Simulation summary

| compound | system | theory | result |
|---|---|---|---|
| third transition state in the aqueous cleavage of the Si-Si bond of Si(OH)-Si at a corner of a ten-atom cage cut from silicon and capped with H, as on a (111) face (a cluster model of silicon) by NH2O⁻ | 3 further explicit waters, etchant at 1 mol/L, associative path; at this point: H transfer | ωB97M-V/SMD//B3LYP-D4 | IAO partial charge of the central Si 1.06 e; charge of the departing Si atom in the intrinsic atomic orbital basis -0.12 e |
| the third transition state in the aqueous cleavage of the Si-Si bond of Si(SiH3)F2-SiH3 (a cluster model of silicon) by OH⁻ | 2 further explicit waters, etchant at 1 mol/L, associative path; at this point: H transfer | ωB97M-V/SMD//B3LYP-D4 | IAO partial charge of the central Si 1.62 e; charge of the departing Si atom in the intrinsic atomic orbital basis -0.11 e |
| the second transition state in the aqueous cleavage of the Si-Si bond of SiF-Si at a corner of a ten-atom cage cut from silicon and capped with H, as on a (111) face (a cluster model of silicon) by F⁻ with NH4⁺ | 3 further explicit waters, etchant at 1 mol/L, its parts already together, associative path; at this point: Si-O forms and Si-Si breaks | ωB97M-V/SMD//B3LYP-D4 | IAO partial charge of the central Si 1.16 e; charge of the departing Si atom in the intrinsic atomic orbital basis -0.34 e; Wiberg index for the partially formed Si-O bond 0.04 |
| third transition state in the aqueous cleavage of the Si-P bond of Si(OH)3-PH2 (a cluster model of phosphorus-doped silicon) by F⁻ | 3 further explicit waters, etchant at 1 mol/L, associative path; at this point: H transfer | ωB97M-V/SMD//B3LYP-D4 | IAO partial charge of the central Si 1.96 e; charge of the departing P atom in the intrinsic atomic orbital basis -0.48 e |
| second intermediate in the aqueous cleavage of the Si-Si bond of Si(OH)3-SiH2SiH3 (a cluster model of silicon) by HF | 3 further explicit waters, etchant at 1 mol/L, associative path; at this point: with the bond broken and a new group on the center | ωB97M-V/SMD//B3LYP-D4 | IAO partial charge of the central Si 2.00 e; charge of the departing Si atom in the intrinsic atomic orbital basis -0.29 e; WBI of the newly formed Si–F bond 0.62 |
| second intermediate in the aqueous cleavage of the Si-Si bond of SiH2(NH2)-SiH3 (a cluster model of silicon-rich nitride) by OH⁻ | 3 further explicit waters, etchant at 1 mol/L, associative path; at this point: with the bond broken and a new group on the center | ωB97M-V/SMD//B3LYP-D4 | IAO partial charge of the central Si 1.31 e; charge of the departing Si atom in the intrinsic atomic orbital basis -0.26 e; WBI of the newly formed Si–O bond 0.78 |
| fourth transition state in the aqueous cleavage of the Si-Ge bond of SiH3-GeH3 (a cluster model of SiGe) by F⁻ with NH4⁺ | 3 further explicit waters, etchant at 1 mol/L, its parts already together, associative path; at this point: H transfer | ωB97M-V/SMD//B3LYP-D4 | IAO partial charge of the central Si 1.03 e; charge of the departing Ge atom in the intrinsic atomic orbital basis -0.15 e |
| second intermediate in the aqueous cleavage of the Si-Si bond of Si(OH)3-Si(SiH3)3 (a cluster model of silicon) by water | 3 further explicit waters, in pure water, associative path; at this point: with the bond broken and a new group on the center | ωB97M-V/SMD//B3LYP-D4 | IAO partial charge of the central Si 1.96 e; charge of the departing Si atom in the intrinsic atomic orbital basis -0.56 e |
| second intermediate in the aqueous cleavage of the Si-Si bond of Si(OH)2-Si on an edge of a ten-atom cage cut from silicon and capped with H, as on a (100) face (a cluster model of silicon) by HF2⁻ with NH4⁺ | 3 further explicit waters, etchant at 1 mol/L, its parts already together, associative path; at this point: with the bond broken and a new group on the center | ωB97M-V/SMD//B3LYP-D4 | IAO partial charge of the central Si 1.59 e; charge of the departing Si atom in the intrinsic atomic orbital basis -0.42 e; WBI of the newly formed Si–F bond 0.61 |